DFT results

LuSeO$_{3}$F (P2$_{1}$/m, monoclinic) was studied in r²SCAN+rVV10, where its computed lowest direct bandgap equals 4.309 eV.
GdNi$_{4}$Ge (Cmmm, orthorhombic) was studied in r2SCAN, where its longitudinal sound velocity v$_{l}$ (polycrystalline) equals 5.209 km s⁻¹, its speed of sound (shear waves, polycrystal) equals 2.743 km s⁻¹ and its elastic Debye temperature θ$_{D}$ equals 380.3 K.
Neutral Ir$_{\mathrm{Ti}}$ in Ti$_{2}$Ir$_{6}$B (P4/mmm, tetragonal) (36-atom supercell) was studied in GAM, where its electronic DOS in a window of about ±0.4 eV centered on the Fermi energy equals 0.642 states/eV per atom.
Within HSE12, the (110) surface of Sb6S2Te7 (C2/m) (8.2 Å film) (remark: doubtful: it includes the strain energy of another functional's geometry) is found to have a γ$_{surf}$ of 0.1 J/m^2.